{"compound": "Sn", "space_group": "Ia-3", "method": "MACE-MPA-0 (machine-learned potential)", "total energy with respect to the diamond structure [meV per atom]": 30.02}
{"compound": "germanium", "space_group": "Cmcm, orthorhombic", "method": "LAK", "remark": "doubtful: it includes the strain energy of another functional's geometry", "total energy with respect to the diamond structure [meV per atom]": 116.2}
{"compound": "4H diamond (carbon)", "space_group": "P6_3/mmc, hexagonal", "method": "non-SCC DFTB (tight binding)", "total energy with respect to the diamond structure [meV per atom]": 12.71}